When Zr5FeZn2 in Pbam is calculated with r2SCAN meta-GGA, the nearest-neighbour bond length d(Zr–Fe) is 2.49 Å and the nearest-neighbour bond length d(Zr–Zn) is 2.84 Å. We ran r2SCAN meta-GGA on BaRhIrCu in R3m, #160 and found that its position of the reflectivity dip is 660 nm and its reflectivity at the dip wavelength is 46 %. When Tc2Br8F in P-1 is calculated with r2SCAN+rVV10, the volume per atom is 28.3 Å³/atom. When Na2CeSb2Se6 in C2/m, #12 is calculated with r2SCAN+rVV10, the computed Eg^dir is 0.57 eV and the computed band gap with SOC is 0.49 eV. When Am2AtBr3 in P63mc, #186 is calculated with r2SCAN+rVV10, the enthalpy of formation is -1.84 eV atom⁻¹. We ran r2SCAN meta-GGA on Zr2ZnIn3 in Cmmm, #65 and found that its average Bader volume of Zr is 17.4 Å³, its average Bader volume of Zn is 18.7 Å³ and its average Bader volume of In is 23.8 Å³. We ran r2SCAN+rVV10 on PuHfCl6 in C2/m and found that its Pu-6d N(EF) per eV per Pu atom is 0.077, its Pu-5f N(EF) per eV per Pu atom is 0.96, its Hf-5d N(EF) per eV per Hf atom is 0.37 and its Cl-3p N(EF) per eV per Cl atom is 0.016. When Cs2AgPbF6 in Fm-3m, #225 is calculated with r2SCAN meta-GGA, the average Bader volume of Cs is 34.0 Å³, the average Bader volume of Ag is 16.5 Å³, the average Bader volume of Pb is 18.0 Å³ and the average Bader volume of F is 15.5 Å³. We ran r2SCAN meta-GGA on Pt3Bi2Sb2 in P21/c, #14 and found that its volume per atom is 23.9 Å³/atom. We ran r2SCAN meta-GGA on Ag6V2O5(AsO4)2 in C2/c and found that its stiffness coefficient c44 is 12.5 GPa, its stiffness coefficient c55 is 25.3 GPa, its stiffness coefficient c66 is 13.5 GPa, its stiffness coefficient c15 is -11.6 GPa, its stiffness coefficient c25 is -1.4 GPa and its stiffness coefficient c35 is -25.6 GPa. We ran r2SCAN meta-GGA on SrPtGeO6 in P-31c, #163 and found that its stiffness coefficient c11 is 228 GPa, its stiffness coefficient c12 is 111 GPa, its stiffness coefficient c13 is 64.7 GPa, its stiffness coefficient c33 is 125 GPa, its stiffness coefficient c44 is 43.6 GPa and its stiffness coefficient c15 is 18.4 GPa. We ran r2SCAN meta-GGA on La3Cu4In2 in C2/m and found that its average Bader volume of La is 24.6 Å³, its average Bader volume of Cu is 19.6 Å³ and its average Bader volume of In is 27.4 Å³.